DFT results

Within DFT (r2SCAN), chlorine substituting for phosphorus (Cl_P) (site 2 of 2) in P3 Se2 Te1 Y6 (space group P-1, triclinic) (1 of 9 replaced) is found to have a lattice constant a of 4.065 Å, a unit-cell parameter b of 8.269 Å, a unit-cell parameter c of 9.199 Å, an average distance from the impurity site to the 6 nearest atoms of 2.996 Å and a change in average atomic volume of 0.102 %.